DFT results

r²SCAN predicts that a Ga atom (neighbours O at 1.86, 1.88 and 1.89 Å; H at 1.56 Å; nearest metal Ga at 3.05 Å; 1.56 Å from the defect) at an O vacancy holding two H (charge +1; as one H on metal and a hydroxyl; the missing O was bonded to 1 In and 2 Ga; nearest metals Ga at 2.0 Å, Ga at 2.2 Å, In at 2.3 Å, Zn at 2.9 Å and Zn at 3.0 Å) in am-InGaZnO4 (remark: not checked against measurements; a learned potential made the glass; it may ionize in a larger cell; this method's Ga and In couplings were 30 to 70% too small in two measured radicals; the isotropic part lacks core polarization; this form is never the stable one in HSE06) has a ⁶⁹Ga isotropic hyperfine coupling constant of 149 MHz, a gallium-69 principal hyperfine value of least magnitude of 142 MHz, an intermediate-magnitude principal value of the ⁶⁹Ga hyperfine tensor of 142 MHz and a ⁶⁹Ga HFC tensor principal value of greatest magnitude of 162 MHz.
HSE06 on r2SCAN geometries predicts that a Ga atom (neighbours O at 1.80, 1.82, 1.83 and 1.87 Å; nearest metal Ga at 2.96 Å; 3.23 Å from the defect) at an O vacancy (charge +1; the missing O was bonded to 3 Ga; nearest metals Ga at 1.5 Å, Ga at 1.8 Å, Ga at 2.3 Å, Ga at 3.2 Å and Ga at 3.3 Å) in amorphous Ga2O3 (remark: not checked against measurements; a learned potential made the glass; this method's Ga and In couplings were 30 to 70% too small in two measured radicals; the isotropic part lacks core polarization; this form is never the stable one in HSE06) has a ⁶⁹Ga isotropic hyperfine coupling constant of -36.0 MHz, a gallium-69 principal hyperfine value of least magnitude of -34.8 MHz, an intermediate-magnitude principal value of the ⁶⁹Ga hyperfine tensor of -36.1 MHz and a ⁶⁹Ga HFC tensor principal value of greatest magnitude of -37.0 MHz.
r²SCAN gives a Ga atom (neighbours O at 1.82, 1.90 and 1.93 Å; H at 2.03 Å; nearest metal Ga at 2.87 Å; 1.67 Å from the defect) at an O vacancy holding one H (charge 0; as H on metal; the missing O was bonded to 3 Ga; nearest metals Ga at 1.3 Å, Ga at 1.7 Å, Ga at 2.8 Å, Ga at 3.3 Å and Ga at 3.5 Å) in a-GaZnO (Ga:Zn = 5:1) (remark: not checked against measurements; a learned potential made the glass; this method's Ga and In couplings were 30 to 70% too small in two measured radicals; the isotropic part lacks core polarization; this form is never the stable one in HSE06) a ⁶⁹Ga isotropic hyperfine coupling constant of 618 MHz, a gallium-69 principal hyperfine value of least magnitude of 583 MHz, an intermediate-magnitude principal value of the ⁶⁹Ga hyperfine tensor of 589 MHz and a ⁶⁹Ga HFC tensor principal value of greatest magnitude of 681 MHz.